First-principles data

Task: estimate the ωB97M-V/C-PCM//B3LYP-D4 result for the aqueous reaction SiF(OSiH3)3 + H2O → HF + Si(OH)(OSiH3)3 (undissociated molecules at 1 mol/L in pure water, no explicit solvent) (remark: checked against only a few measurements).
Answer: reaction Gibbs energy Δ_rG at 25 °C 30.3 kJ/mol

Q: What does r2SCAN+rVV10//rev-vdW-DF2 give for SiCl2(ads) on Ru(0001) (remark: the same calculation in rev-vdW-DF2 missed its lab check on binding energies)?
A: The adsorption free energy in the harmonic approximation at 200 °C and 10 Pa is -2.60 eV, the adsorption free energy in the harmonic approximation at 300 °C and 10 Pa is -2.34 eV and the adsorption free energy in the harmonic approximation at 400 °C and 10 Pa is -2.09 eV.

Task: estimate the rev-vdW-DF2//r2SCAN+rVV10 result for the reaction GeH2(g) → GeH2* (addition to dangling bonds; the Ge atom bridges the two sites) at the two atoms of one dimer (bare Si and bare Si) on clean Si(001)-2x1 (2.36 nm² slab cell) (remark: not checked against measurements).
Answer: ΔE_rxn from the separated reactants to the product -2.65 eV

Q: What does ωB97X-D3(BJ) give for gaseous Pb(OH) (name: hydroxolead)?
A: The Pb partial atomic charge (Hirshfeld) is 0.30 e, the hydroxo ligand Hirshfeld charge q(OH) is -0.30 e, the Hirshfeld spin population ρ_spin(Pb) is 0.95 and the Hirshfeld spin population of the OH ligand is 0.04.